Calculated properties

At the r²SCAN+U+rVV10 level, KInVCl₆ [P3̄1c] shows a band centre from the valence band top (filled shells, V 3d) of -0.84 eV, an electrons per atom (filled shells, Cl 3p) of 5.5 and a band centre from the valence band top (filled shells, Cl 3p) of -3.49 eV.

At the DFT (r2SCAN) level, Ca₂Pt₄GaGe₃ [P4̄m2] shows an electrons per atom (filled shells, Pt 5d) of 9.1, a band centre from the Fermi level (filled shells, Pt 5d) of -3.92 eV, an electrons per atom (filled shells, Ga 4s) of 1.3, a band centre from the Fermi level (filled shells, Ga 4s) of -6.82 eV, an electrons per atom (filled shells, Ga 4p) of 2.3 and a band centre from the Fermi level (filled shells, Ga 4p) of -3.75 eV.

At the r²SCAN+rVV10 level, CsIn₅Te₈ [C2/m] shows an electrons per atom (filled shells, Cs 5p) of 6.0, a band centre from the valence band top (filled shells, Cs 5p) of -8.90 eV, an electrons per atom (filled shells, In 5s) of 1.1, a band centre from the valence band top (filled shells, In 5s) of -5.64 eV, an electrons per atom (filled shells, In 5p) of 1.7 and an electrons per atom (filled shells, Te 5s) of 1.7.

At the DFT (r2SCAN) level, IrPt₂Cu [R3̄m] shows an absorption of a small sphere in water (400 to 700 nm) of 11 μm²/μm³ and an absorption of a small sphere in water (700 to 1350 nm) of 1.9 μm²/μm³.